Simulation summary

formula, system, theory, remark, result
"HCl-modified hydroxylated α-quartz SiO2(0001), starting from 9.7 geminal silanols per nm² and adsorbing 5.6 HCl per nm²", 1.44 nm² cell, r²SCAN+rVV10, from a provisional projection, "⟨ICOHP⟩ of H–O bonds, added H bound to 1 O -7.79 eV; mean hydrogen–oxygen bond order (ICOBI) for added hydrogen bound to 1 O 0.63"
Ca-substituted polar orthorhombic Hf0.5Zr0.5O2 with Ca on 3.12% of cation sites and 1.56% of the O sites vacant to compensate it, "(111) film at -2% biaxial strain, one quasi-random Zr16Hf15CaO63 cell, uniform polarization reversal with the polar and spacer layers swapping roles", r²SCAN+rVV10, -, transition-state cell volume normalised by the number of cation sites 33.42 Å^3; computed band gap (at the transition state) 4.2 eV
interstitial S inside the layer in free-standing monolayer GaS, -, dielectric-dependent range-separated hybrid r²SCAN, the defect holds the carrier little better than the perfect sheet does; one charge is never the lowest in HSE06 (negative U); a charge is only barely stable; such values missed their lab check, trap level Et − Ev (+1/+2) 0.39 eV; trap depth Ec − Et (+1/+2) 3.90 eV; (+2/+1) transition level referenced to vacuum -6.94 eV
gaseous AlMeCl2(SMe2), -, PBE0-D3(BJ), -, Al-C internuclear separation (center-ligand) 1.941 Å; Al-Cl internuclear separation (center-ligand) 2.142 Å; Al-S internuclear separation (center-ligand) 2.427 Å; intrinsic atomic orbital partial charge on the central aluminum 0.91 e; Bader charge of the central Al atom 2.37 e
free-standing wurtzite (P6_3mc) GaN(0001) slab with 10 cation layers, "2×2 cell, with 3 × (F⁻ added on the positive face and H⁺ added on the negative face) per 35 Å² cell", r²SCAN+rVV10, not checked against measurements; sensitive to the arrangement of H; the k-mesh can miss a band edge, surface ionization energy at the positive end of the polarization 7.60 eV; ionisation energy at the polarisation's negative face 3.86 eV; χ (P⁺ surface) 5.59 eV; E_vac − E_CBM at the negative polar face 1.85 eV; computed band gap (counting any surface states) 2.0 eV
*CH3CHO → *CH3CO + *H on the Co/Si-terminated CoSi2(110) facet, -, optB88-vdW//rev-vdW-DF2, the same calculation in rev-vdW-DF2 missed its lab check, "barrier height from the adsorbed reactant to the transition state 0.87 eV; Ea,app (from the gas-phase reactant) -0.97 eV"
rutile-phase TiO2 containing 1 Ba in place of Ti and 1 vacant O site per 8 formula units, "lowest arrangement found, stress-free, space group Cm, the ideal rutile cell's axes a ≤ b", r²SCAN+rVV10, not checked against measurements; the rutile cell is partly reconstructed; undoped rutile TiO2 comes out much too soft; includes local shifts around the defects, avg. Ti polar shift ∥ a 0.008 Å; average polar shift of Ti in the b direction 0.008 Å; average polar shift of Ti in the c direction 0.015 Å; point-charge polarization with formal ionic charges 6.5 μC/cm2
elementary step Al(CH3CH(CH3)O)I* → AlI* + CH3CH(CH3)O* over γ-TiAl(110) with Al termination, -, optB88-vdW//rev-vdW-DF2, the same calculation in rev-vdW-DF2 missed its lab check, barrier height from the adsorbed reactant to the transition state 0.65 eV
N-precovered Mo(110) (8.0 N per nm²) with adsorbed HCl, 1.12 nm² cell, rev-vdW-DF2, an adsorbed state may be short-lived, net Bader charge of the adsorbate -0.01 e; Δφ on adsorption 0.16 eV; upper end of the adsorbate's harmonic vibrational spectrum 2376 cm^-1
bare amorphous InGaZnO4, "C atom (in C2H3O2; bonded to 2 O and C) of reacted acetic acid (split into C2H3O2 (on In and Zn) and H (on O)), coverage 0.86 per nm²", HSE06 ΔSCF on r²SCAN+rVV10 geometries, "not checked against measurements; one small patch, and a learned potential made the glass; other products may be lower; less sure, as electrons probably drifted into a level that the hole pulls down", C 1s binding energy shift relative to C bonded to 2 O and C in gas-phase AcOH -0.35 eV
amorphous HfO2 with 6.7 OH per 100 Å² of surface, "benzotriazole adsorbed, 1.19 nm² cell", transition-state theory on optB88-vdW//r²SCAN+rVV10, not checked against measurements; one patch of a glass that a learned potential made, activation energy of non-dissociative desorption at 250 °C (Arrhenius) 1.50 eV; log10 of the molecular desorption rate constant in s⁻¹ at 150 °C 0.5; log10 of the molecular desorption rate constant in s⁻¹ at 250 °C 4.0; log10 of the molecular desorption rate constant in s⁻¹ at 350 °C 6.3; log10 of the molecular desorption rate constant in s⁻¹ at 450 °C 8.0
SnO2 (P42/mnm) with Sb on 6.25% of the Sn sites (1.7×10²¹ cm⁻³), "periodic array of neutral dopants, at the undoped r2SCAN lattice", DFT-r2SCAN, not checked against measurements, ⟨Δa/a⟩ expected on full cell relaxation 0.270 %; lattice strain Δc/c₀ at zero stress 0.334 %; lattice strain perpendicular to the c axis upon cell relaxation 0.237 %; linear lattice strain per unit dopant concentration 1.56 Å^3; computed energy gap change attributable purely to doping-induced lattice strain -0.096 eV